aqueous-phase hydrolysis of the Si-O linkage by water in the Si(OSiH₃)F₂-OSiH₃ cluster representing SiO₂, no additional explicit waters, 1 M etchant, associative alternative to the lowest path found / LC-ωPBE-D3(BJ)/SMD//B3LYP-D4 (remark: this method missed its lab check) / Gibbs energy barrier at 25 °C (largest rise from the reactants or any minimum reached first) 125.4 kJ/mol